Computed values

At the r2SCAN+rVV10//rev-vdW-DF2 level, SiHN(CH₃)₂(ads) → N(CH₃)₂(ads) + SiH(ads) on NbSi₂(10-12) with Si termination (remark: not checked against measurements) shows a ΔrE for separately adsorbed species of -0.48 eV.
At the DFT (r2SCAN) level, Cl on Al's site in Al3Zr [I4/mmm] (the 4e Al site, D023 structure) (remark: not checked against measurements) shows a formation energy relative to the most stable Cl site in the extreme Al-rich limit, where a native defect has zero formation energy of 2.13 eV, a formation energy relative to the most stable Cl site in the extreme Zr-rich limit, where a native defect has zero formation energy of 0.00 eV and a formation energy above that of the most favorable Cl site, for chemical potentials at the middle of their allowed range of 0.26 eV.
According to DFT (r2SCAN), a freestanding 4.91 nm thick membrane with (111) surface orientation, made of cubic CoSi₂ [Fm-3m] (48 atomic layers, both faces Si-terminated and cut 0.77 Å above the next Co layer, 300 K, current along [1-21]) (remark: not checked against measurements) has a ballistic conductance per unit width at E − EF = -0.2 eV of 51.9 G₀/nm, a ballistic conductance per unit width at E − EF = -0.1 eV of 49.6 G₀/nm, a ballistic conductance per unit width at E − EF = +0.1 eV of 45.2 G₀/nm and a ballistic conductance per unit width at E − EF = +0.2 eV of 42.4 G₀/nm.
At the r2SCAN + a Boltzmann size-effect model level, L12 NbRu3 [Pm-3m] ((111) top surface, current in that plane and perpendicular to [10-1], single crystal with fully diffuse surfaces) (remark: not checked against measurements; its bulk resistivity comes from a calculation that missed its lab check) shows a 295 K resistivity of a 5 nm-thick film of 18.1 μΩ·cm, a 295 K resistivity of a 10 nm-thick film of 15.4 μΩ·cm and a 295 K resistivity of a 20 nm-thick film of 14.1 μΩ·cm.
According to hybrid DFT (HSE06), interstitial O in amorphous In-Ga-Zn oxide (In:Ga:Zn = 1:2:1) (at a site where it rests at charge 0 as a peroxide ion, with O bonded to Ga at 1.91 Å, Ga at 2.11 Å, and O bonded to Ga at 1.95 Å, Zn at 2.03 Å) (remark: a learned potential made the glass; not checked against measurements, and a related check on crystals missed; one site in one model; includes a lasting rearrangement of the glass) has a (0/2−) level relative to the valence band maximum of 1.76 eV.
According to PBE0-D3(BJ), the gas-phase reaction Al(tBu)3 → Al(tBu)2 + tBu (remark: not checked against measurements) has a bond dissociation enthalpy at 298 K of 254.9 kJ mol⁻¹ and a reaction entropy at 298 K and 1 bar of 218 J/(mol K).
According to r2SCAN+rVV10, MoS₂ (6 layers, stacked AbA BcB CaC AbA BcB CaC) (sites lettered from the bottom, anions in capitals) (remark: not checked against measurements) has a mean on-site electrostatic potential of layer 5 with respect to that of layer 4 (layers labeled from the bottom) of -56.5 mV, an interlayer charge transfer (electrons moving from layer 4 up to layer 5) of 1.76 ×10¹² cm⁻², a mean on-site electrostatic potential of layer 6 with respect to that of layer 5 (layers labeled from the bottom) of -62.3 mV and an interlayer charge transfer (electrons moving from layer 5 up to layer 6) of 1.77 ×10¹² cm⁻².
According to DFT (r2SCAN), an O vacancy near the interface of Si4O5N2 on Si(001) (0.8 Å into the amorphous Si4O5N2 from interface 1, total charge 0, reaction: among the atoms of Si-Si + H2, a step that breaks H-H and forms Si-H and Si-H) (remark: one path at one site in one model; a more direct path may be much lower; only H's modes are counted; not checked against measurements) has a ZPE correction to Ea,fwd with ordinary hydrogen (protium) of -0.037 eV, a zero-point vibrational energy (ZPVE) correction to the forward barrier height, deuterium case of -0.026 eV, a ZPE correction to the reverse activation energy (H) of -0.100 eV, a ΔZPE‡_rev (D) of -0.071 eV, a change in reaction energy due to zero-point energy, for hydrogen of 0.063 eV and a ZPE correction to the reaction energy (D) of 0.045 eV.
At the DD-r2SCAN level, the Hᵢ-C_Si complex in beta-Si₃N₄ (net spin 0 μB at charge -1 and 1 μB at charge -2) (remark: it has rearranged away from the named sites; one charge is never the lowest (negative U)) shows a (−/2−) level relative to the valence band maximum of 5.24 eV and a (−/2−) level's depth below the conduction band minimum of 1.71 eV.
At the hybrid DFT (HSE06) level, the v_Si-Cl_C complex in 4H-SiC (4H polytype, charge +1, spin 1, on the hexagonal site of Si and the quasi-cubic site of C, about Cs symmetry, nucleus: Cl with 3 Si at 2.26 to 2.29 Å, part of the defect, 3.05 Å from the atom with the most spin) (remark: the isotropic part lacks core polarization; in a test radical the isotropic part was over 25% off the all-electron value) shows a ³⁵Cl isotropic HFCC of -9.60 MHz and an axial part b of the chlorine-35 hyperfine interaction (where A∥ = a + 2b) of -0.14 MHz.
At the r2SCAN+SOC level, orthorhombic Na₂In [C222₁] (r2SCAN structure, axes a < c < b) (remark: its Fermi surface is small, so slight doping could change this greatly) shows a ρ₀λ product along a (constant mean free path approximation) of 289 ×10⁻¹⁶ Ω m², a resistivity–mean free path product for transport along b, constant-λ approximation of 382 ×10⁻¹⁶ Ω m², a (ρ₀λ)_c, constant mean free path of 269 ×10⁻¹⁶ Ω m² and a ρ×λ figure of merit (constant mean free path, from the isotropic average of the conductivity tensor) of 306 ×10⁻¹⁶ Ω m².
At the ωB97X-D3(BJ) level, the gas-phase reaction between OsO₄ and H₂ yielding the addition product OsH(O)₃(OH) shows an activation entropy at 298 K and 1 bar relative to the separated reactants on the singlet surface of -101.9 J/(mol K) and a ZPE(TS) − ΣZPE(isolated reactants) for the singlet path of 10.2 kJ mol⁻¹.